HSE06+D3(BJ) run on Cu2MoBr6 in R-3, +2.4% biaxial strain parallel to (0001), zero out-of-plane strain (remark: doubtful) finished: computed bandgap = 0.44 eV
TPSSh run on B2NP in P-4m2, pressurized to 2 GPa finished: computed smallest valence-to-conduction band gap at the same k-point = 1.095 eV